[GGA-PBEsol] amorphous SiO2 with 4.1 OH per nm², band of the umbrella of CH3 bonded to C (one mode per cell) at the reacting site after the step O-H* + Si(nPr)Cl3 → O-Si(nPr)Cl2* + HCl, 1.5 nm² cell (remark: not checked against measurements; one small patch, and a learned potential made the glass; the product may have lower forms): absolute IR intensity A per cell (E-field perpendicular to the surface) = 0.5 km/mol